- adsorbed HCO on Ru(0001) bearing 1.3 preadsorbed 2,4-dimethylpentadienyl (dmpd) groups per nm², 1.59 nm² cell, dmpd: 2,4-dimethylpentadienyl: rev-vdW-DF2 (remark: an adsorbed state may be short-lived) shortest bond from adsorbate C to surface Ru 1.98 Å, shortest bond from adsorbate O to surface Ru 2.15 Å, C-H bond length within the adsorbate 1.11 Å, C-O bond length within the adsorbate 1.27 Å